Simulation summary

Within r2SCAN meta-GGA, Cu3 La4 Ru1 (Pmm2) is found to have a density of states within about 0.4 eV of the Fermi level of 0.798 states/eV per atom.